Calculated properties

Crystal; Symmetry; System; Method; Remark; Result
4H-SiC; P63mc; vanadium (V, which isn't a vacancy) on Si's site next to interstitial H, on the hexagonal site of Si, net spin 2 μB at charge 0 and 1 μB at charge -1, in a metastable form at charge 0; HISS + one-dimensional multiphonon theory with HSE06 coupling; "a lower electronic state was found; one vibration describes it poorly; such values missed their lab check badly, and real capture can be far faster"; electron capture cross-section σ_n at 300 K via direct multiphonon emission, defect charge q = 0 before capture 1.7e-14 cm²
hydrolytic Si–N scission by the acid H3O⁺(aq) in a SiF3-NHSiF3 cluster representing silicon nitride; -; 3 further explicit waters, etchant at 1 mol/L, associative path; LC-ωPBE-D3(BJ)/SMD//B3LYP-D4; "this method missed its lab check; probably too high, as the hydronium must stay beside the bond; ωB97M-V's Si-N barriers are far below those from measured etch rates"; "Gibbs free energy barrier at 25 °C (largest rise from the reactants or any preceding minimum) 45.6 kJ/mol; log10 of the per-bond transition state theory rate in s⁻¹ at 25 °C in 1 M etchant 4.8"
V_O in a-In-Ga-Zn-O (In:Ga:Zn = 2:1:3); -; mean over sites; HSE06 hybrid DFT; "a learned potential made the glass; not checked against measurements"; lowest single-hop barrier, charge +2, vacancy moving 0.61 eV
baddeleyite-type hafnium oxide; -; S-Sn pair (S_O–Sn_Hf), charge +1, spin 1/2, on the O site with 3 Hf at a mean 2.08 Å, about C1 symmetry, nucleus: O with 3 Hf at 2.08 to 2.14 Å, 2.97 Å from the atom with the most spin; DD-PBE0 on HSE06 geometries; this charge is never the stable one; "¹⁷O isotropic hyperfine coupling constant -6.75 MHz; anisotropic ¹⁷O hyperfine coupling constant b (A∥ = a + 2b) -4.71 MHz; nuclear quadrupole coupling constant of ¹⁷O 1.88 MHz; ∫(ρ↑ − ρ↓) dV over the atom's Voronoi cell 0.031 electrons"
c-boron nitride; -; C-vacancy pair (C_B–v_B), charge -1, spin 1/2, about Cs symmetry, nucleus: N with 4 B at 1.56 to 1.59 Å, 2.44 Å from the atom with the most spin, mean of 2 alike; r²SCAN on HSE06 geometries; in a test radical the isotropic part was over 25% off the all-electron value; "¹⁴N isotropic hyperfine coupling constant 8.40 MHz; dipolar hyperfine coupling T of ¹⁴N (A∥ = A_iso + 2T) 2.57 MHz"
amorphous In-Ga oxide (In:Ga = 1:1); -; "In atom (bonded to 6 O; 2.91 Å from the defect) at interstitial H (charge +1; as a hydroxyl; nearest metals Ga at 2.5 Å, In at 2.6 Å, In at 2.9 Å, Ga at 3.1 Å and Ga at 3.2 Å)"; HSE06 on r²SCAN geometries; "such values missed their lab check, which had only other elements; a learned potential made the glass"; ¹¹⁵In C_Q -262 MHz
diffusion of the pair of substitutional Al and a vacancy on Ti sites along the (131) twin boundary in C54 TiSi2; -; with a the shortest axis and c the longest; GGA-PBEsol; "not checked against measurements; a path might leave an antisite behind; a lower path may exist"; "migration barrier along [10-1] 3.71 eV; migration energy in the plane, orthogonal to [10-1] 4.82 eV; lowest activation energy for migration along the boundary minus that in the bulk -0.52 eV; migration barrier in the easiest direction minus the bulk's, plus the segregation energy -2.08 eV"
a-InGaZnO4 (low density, 5.53 g/cc); -; "O atom (bonded to 2 In, 1 Ga and 1 Zn; 3.95 Å from the defect) at an O vacancy with one H 2.5 Å away (charge -1; as H on metal; the missing O was bonded to 4 In; the metals nearest to the vacant site are In at 1.9 Å, In at 2.0 Å, In at 2.5 Å, In at 2.7 Å and Ga at 3.6 Å)"; r2SCAN meta-GGA; "such values missed their lab check; a learned potential made the glass; metals trap two of the electrons, and in HSE06 such forms are almost never as stable as charge +1; includes a lasting rearrangement of the glass; the sign means little, as η is near 1"; "C_Q(¹⁷O) 2.47 MHz; electric field gradient asymmetry parameter 0.94"
dissociation of adsorbed WCl into adsorbed W and Cl on the Si-terminated (112) surface of tetragonal WSi2 precovered with 12.1 Si per nm²; -; 1.24 nm² cell; rev-vdW-DF2; "this method missed its lab check on clean surfaces' barriers; the surface itself rearranges"; "barrier height from the adsorbed reactant to the transition state 0.49 eV; difference in gas-referenced transition-state energy between the covered and clean surfaces (covered − clean) -0.69 eV"
reaction Cu(P(CH3)3)(acac)* → Cu(CH3C(O)CHC(CH2)O)(P(CH3)3)* + H* on Al/Cu-terminated η2-CuAl(001) (axes b < c < a); -; acac: acetylacetonate; rev-vdW-DF2; this method missed its lab check; "barrier height from the adsorbed reactant to the transition state 0.63 eV; transition-state energy referenced to the vapour-phase reactant -2.64 eV"
cubic yttrium oxide; -; Al-vacancy pair (Al_Y–v_O), charge +1, spin 1/2, on the Y site with 6 O at a mean 2.28 Å, about C1 symmetry; HSE06 hybrid DFT; -; "total aluminum spin population 0.03 electrons; total oxygen spin population 0.30 electrons; total yttrium spin population 0.68 electrons"
amorphous SiO2 with 4.1 × 10¹⁴ OH groups/cm²; -; "reaction O-H* + O-Ti(C5H5)(NMe2)2* → (O)2Ti(C5H5)(NMe2)* + HNMe2 (later ligand exchange; following O-H* + TiCp(NMe2)3 → O-Ti(C5H5)(NMe2)2* + HNMe2; the grafted Ti is bonded to one O of the surface), 1.45 nm² cell"; HSE06-D3(BJ)//r²SCAN+rVV10; "not checked against measurements; one patch of a glass that a learned potential made"; "energy of the separated products relative to the initial state 0.02 eV; ΔE_rxn,sep at the best site found -0.05 eV; E_adsorbed products − E_reactants, before desorption -0.32 eV; ΔE_des (gaseous product) 0.34 eV"
silicon-I; -; Zn-C pair (Zn_Si–C_i), net spin 0 μB at charge 0 and 1 μB at charge -1, in a metastable form at charge 0; HISS; the same atoms are lower as another defect; "generalized coordinate change ΔQ, charge states 0/-1 0.81 amu^½ Å; largest atomic displacement between the 0 and -1 charge states 0.11 angstrom"
reaction of Al(C2H5)2(NH2) with NH3 to form Al(C2H5)(NH2)2 and C2H6 in the gas phase; -; -; transition-state theory with Eckart tunneling on ωB97M-V//ωB97X-D3(BJ); this method missed its lab check on rates; "log10 of the reaction efficiency k/k_coll at 100 °C in the high-pressure limit -8.3; log10 of the reaction efficiency k/k_coll at 200 °C in the high-pressure limit -7.4; log10 of the reaction efficiency k/k_coll at 300 °C in the high-pressure limit -6.8; log10 of the reaction efficiency k/k_coll at 400 °C in the high-pressure limit -6.3"
gaseous NiH(dmamp); -; name: (1-dimethylamino-2-methyl-2-propoxo)hydridonickel; PBE0-D3(BJ)//ωB97X-D3(BJ); the singlet is spin-contaminated, so the true gap may differ much; triplet-to-singlet electronic energy change 0.38 eV
CaO; Fm-3m; in shear on (110) along [1-10], other stresses relaxed; GGA-PBEsol; past the first instability in r2SCAN; "true shear stress at a shear strain of 14% 9.69 GPa; true shear stress at a shear strain of 17.5% 10.9 GPa; true shear stress at a shear strain of 21% 11.6 GPa; true shear stress at a shear strain of 24.5% 11.9 GPa; true shear stress at a shear strain of 28% 11.8 GPa; true shear stress at a shear strain of 31.5% 11.4 GPa"
gaseous InMe2(NHMe); -; name: dimethyl(methylamido)indium; binary-encounter-Bethe (BEB) theory on G0W0 levels//ωB97X-D3(BJ); not checked against measurements; "total ionization cross section at an incident electron energy of 70 eV 17.3 Å²; total ionization cross section at an incident electron energy of 100 eV 16.8 Å²; total ionization cross section at an incident electron energy of 200 eV 13.5 Å²; total ionization cross section at an incident electron energy of 500 eV 8.02 Å²; total ionization cross section at an incident electron energy of 1000 eV 4.91 Å²"
thermal ALD of CoSi2 on Si-terminated CoSi2(111) from CoH(PF3)4, then SiH4, then H2; -; doses: 10 Pa for 2 s then 100 Pa for 10 s then 100 Pa for 10 s, with 5 s purges; a mean-field microkinetic model on optB88-vdW//rev-vdW-DF2 (worse than guessing on published processes); "this model missed its lab check; growth from the precursor alone may be false; no growth of CoSi2; that may be false, as this functional puts deposition too far uphill"; "net growth per cycle of cobalt at a deposition temperature of 100 °C 0.00 atoms/nm²; net growth per cycle of silicon at a deposition temperature of 100 °C 0.00 atoms/nm²; net growth per cycle of cobalt at a deposition temperature of 200 °C 0.00 atoms/nm²; net growth per cycle of silicon at a deposition temperature of 200 °C 0.00 atoms/nm²"
interstitial H near the interface of Al2O3 on cation-terminated In0.5Ga0.5As(001); -; 4.3 Å into the In0.5Ga0.5As from interface 1, the upper cation-terminated (001) face of In0.5Ga0.5As against Al2O3, bonded to 1 As at charge +1, bonded to 1 Ga at charge -1; r2SCAN meta-GGA; "one site in one model; shallow levels aren't counted; its depth differs with its charge"; thermodynamically stable charge state for all Fermi levels in the In0.5Ga0.5As gap 1 e
NH2OH + GeH(OH)2(GeH3) → GeH(OH)2(ONH2) + GeH4 (in water); -; undissociated molecules at 1 mol/L in pure water, no explicit solvent; ωB97M-V/C-PCM//B3LYP-D4; checked against only a few measurements; ΔG of reaction (25 °C) -14.5 kJ/mol
amorphous SiOₓ with x = 1.5 (modelled as Si44O66); -; reaction Si-Si + H2 → Si-H + H-Si of one molecule with one Si-Si bond, at one 2.36 Å bond picked for a low transition state, with the attacked Si bonded to 2 O and 2 Si, and the leaving Si to 2 O and 2 Si at angles of 97°, 115° and 117° to the bond, with the molecule beside it, before it reacts; r²SCAN+rVV10; the glass is a bond-switching model; "net charge on the attacked Si by Bader partitioning 1.64 e; AIM charge on the departing silicon atom 1.65 e; Bader charge of the molecule's attacking hydrogen 0.04 e; partial charge (Bader) on the transferred H -0.04 e"
wurtzite gallium nitride; P63mc; Fe at an interstitial site (Fe_i), charge +3, 5 unpaired electrons, no free-carrier scattering, 1e20 defects/cm³; r²SCAN + T-matrix and Boltzmann transport; "this method missed its lab check on dopants that give free carriers; the defect's scattering is probably a little low; leaves out scattering by the defect's spin or reorientation"; "mode-averaged phonon-defect scattering rate at ν = 1 THz 0.094 ns⁻¹; mode-averaged phonon-defect scattering rate at ν = 1.5 THz 0.60 ns⁻¹; mode-averaged phonon-defect scattering rate at ν = 2 THz 2.7 ns⁻¹; mode-averaged phonon-defect scattering rate at ν = 3 THz 110 ns⁻¹; mode-averaged phonon-defect scattering rate at ν = 4 THz 130 ns⁻¹; mode-averaged phonon-defect scattering rate at ν = 6 THz 130 ns⁻¹"
H2SO5-induced Ge–Ge bond oxidation in a Ge(GeH3)(OH)2-GeH3 cluster modeling elemental Ge under aqueous conditions; -; 3 further explicit waters, etchant at 1 mol/L, its parts already together, multistep oxidation; r²SCAN-D4/SMD//B3LYP-D4; this method missed its lab check; "ΔG_RC relative to isolated reactants (T = 25 °C) -2.3 kJ/mol; relative Gibbs energy of the intermediate adduct (25 °C, separated reactants taken as zero) 15.8 kJ/mol; Gibbs energy of the second transition state relative to the separated reactants (2 Ge-O bonds form, Ge-Ge breaks, O-O breaks and 2 H transfers, 25 °C) 48.1 kJ/mol; Gibbs free energy of the product complex relative to the separated reactants at 25 °C -382.6 kJ/mol"
heavily doped InSb (F-43m) with 6.25% substitution of In by Be ([Be] = 9.0×10²⁰ cm⁻³); -; periodic array of neutral dopants, at the undoped r2SCAN+rVV10 lattice, no spin-orbit coupling; HSE06 on r²SCAN geometries; not checked against measurements; E_V − E_F (undoped host with the same number of holes in jellium) 0.316 eV